First-principles data

## Pt2RhB [Pmmn]
r²SCAN results
average Bader volume of Rh: 14.2 Å³
average Bader volume of Pt: 16.2 Å³
average Bader volume of B: 5.6 Å³

## KVO9S2 [P2_12_12_1]
r2SCAN shifted to the HSE06 gap results
direct absorption edge (α = 1 μm⁻¹): 3.23 eV
calculated energy difference ΔE (absorption onset minus band gap): 0.01 eV
direct absorption edge (α = 10 μm⁻¹): 3.66 eV
α_direct at λ = 589 nm: 0.00 per μm
photovoltaic efficiency limit of a 0.5 μm film from direct optical transitions: 2.6 %

## Zr2CSe [R-3m]
r²SCAN results
mean atoms-in-molecules (AIM) charge on Zr: 1.77 e
mean atoms-in-molecules (AIM) charge on C: -2.24 e
mean atoms-in-molecules (AIM) charge on Se: -1.30 e

## BaAg4Cu3F12 [Im-3]
r2SCAN+U results
silver electric field gradient (Vzz): 4.92 ×10²¹ V/m²
ηQ(Ag): 0.00
barium electric field gradient (Vzz): 0.00 ×10²¹ V/m²
copper electric field gradient (Vzz): -12.7 ×10²¹ V/m²
ηQ(Cu): 0.22
absolute value of the nuclear quadrupole coupling constant of copper: 67.8 MHz